{"formula": "reaction Ni(CH2CHCH2)(Cp)* → Ni(CH2CHCH2)* + (Cp)* on Al/Ni-terminated NiAl(110) precovered with 10.7 H per nm²", "case": "surface cell area 0.94 nm²", "xc": "harmonic transition-state theory on optB88-vdW//rev-vdW-DF2", "remark": "the same calculation in rev-vdW-DF2 missed its lab check on clean surfaces' barriers; a lower path may have been missed; DFT didn't follow the whole path; may be too fast, as any rise to the separated fragments isn't counted", "log10 of the rate constant of the forward reaction in s⁻¹ at 200 °C": 4.1, "log10 of the rate constant of the forward reaction in s⁻¹ at 300 °C": 5.6, "log10 of the rate constant of the forward reaction in s⁻¹ at 400 °C": 6.6, "log₁₀ of the reaction probability per gas-surface collision at 300 °C, without blocking by the layer": -5.7}